| formula | space group | system | method | remark | result |
|---|---|---|---|---|---|
| Be4ON2 | R3m, no. 160 | La_Be center | the study of a defect in HSE06 (with r²SCAN+rVV10's lattice and size correction) | - | La donor level below the conduction band minimum (HSE06) 0.90 eV; acceptor transition level of the defect above the valence band maximum (HSE06) 4.89 eV; HSE06 depth of the defect's deepest level from the nearer band edge 0.90 eV |
| RbGa3O5 | Pmma, no. 51 | (010) surface plane | DFT-r2SCAN | - | specific surface energy 1.04 J m⁻² |
| CoRuAu | P3m1, no. 156 | - | DFT-r2SCAN | - | calculated band gap 0.00 eV |
| Li2SrBr4 | Cmc21, no. 36 | (010) surface plane | DFT-r2SCAN | - | specific surface energy 0.13 J m⁻² |
| Pr2RuI2 | P-3m1, no. 164 | (0001) surface plane | r²SCAN+rVV10 | - | specific surface energy 0.12 J m⁻² |
| Cd2Sn2Sb3P | C2, no. 5 | - | r²SCAN+rVV10 | - | E_form -0.06 eV per atom |
| Ba5SrFe4O12 | Cmmm, no. 65 | - | r²SCAN+U | - | G 51 GPa; modulus of elasticity 132 GPa |
| Zn5O4S | I-4, no. 82 | - | DFT-r2SCAN | - | G 40 GPa; modulus of elasticity 109 GPa |
| PbBi2CdMn4Al2O16 | Pm, no. 6 | - | r²SCAN+rVV10 | - | E_form -2.07 eV per atom |
| SnOF2 | Pnma, no. 62 | - | an optimally tuned hybrid (PBE-based, with a spin-orbit correction) | - | min. direct gap minus E_g (optimally tuned hybrid DFT) 0.00 eV |
| YB3O6 | Ibam, no. 72 | - | DFT-r2SCAN | - | average surface energy γ_avg of the Wulff particle 0.79 J m⁻²; Wulff area ratio A_{hkl}/A_total for the dominant form 31 %; Wulff shape flatness 1.12; elongation of the equilibrium morphology 1.31; sphericity of the Wulff shape 0.89; energy of formation of a 5 nm nanocrystal -2.902 eV per atom |
| Si2ON2 | Cmc21, no. 36 | (010) surface plane | DFT-r2SCAN | - | specific surface energy 2.27 J m⁻² |
| Mn2CoGe | P4/nmm, no. 129 | elements: metals | DFT-r2SCAN | - | formation energy E_f of the most favorable swap defect between two different elements 0.66 eV |
| Sr16Bi7PtSc7SnO48 | P-1, no. 2 | - | r²SCANh | - | average volume per atom 13.6 A^3/atom |
| MoNi14Si | P4/mmm, no. 123 | - | DFT-r2SCAN | the magnetic order is undecided | net magnetic moment μ 0.00 Bohr magnetons per atom |
| ThNi7 | P-3m1 | (0001) surface | DFT-r2SCAN | - | specific surface energy 2.15 J m⁻² |
| PaCo2Si2 | I4/mmm, no. 139 | - | DFT-r2SCAN | - | current spin polarisation (positive for majority spin) 79 %; lowest plasma frequency ω_p along any direction 2.89 eV; maximum directional plasma frequency ω_p,max 3.76 eV; resistivity–mean free path product 18.1 10⁻¹⁶ Ω m²; (ρλ)_min (best transport axis) 13.2 10⁻¹⁶ Ω m²; ρ_0λ along the worst transport axis 22.2 10⁻¹⁶ Ω m² |
| Er3As5O12 | P1, no. 1 | (001) surface plane, a different cut | DFT-r2SCAN | may be polar | specific surface energy 0.85 J m⁻² |
| LiNbO3-type ZnTiO3 | - | (11-20) surface plane | r²SCAN+U | - | NH3 adsorption energy (ΔE_ads) at a cationic metal or metalloid center -1.28 eV |
| CaNdNiTaO6 | P21 | (001) surface | band alignment (HSE06, as a correction to r²SCAN+U) | from the mean of two faces 1.2 eV apart; about 1.0 eV more on a face of like energy | minimum carrier injection barrier from GaAs at the lowest-energy surface in HSE06 0.81 eV |
| Ti2VO6 | P42/mnm | (110) surface | r²SCAN+U+rVV10 | - | ionization potential (IP) 6.16 eV |
| CsPrF4 | R-3m, no. 166 | - | r²SCAN+rVV10 | - | G 24 GPa; modulus of elasticity 62 GPa |
| LiAlS2 | I-42d, no. 122 | - | DFT-r2SCAN | - | self-trapping energy E_ST of a hole 0.31 eV; self-trapped hole level depth 1.23 eV |
| TaSiAs | P4/nmm, no. 129 | - | DFT-r2SCAN | - | incompressibility 170 GPa |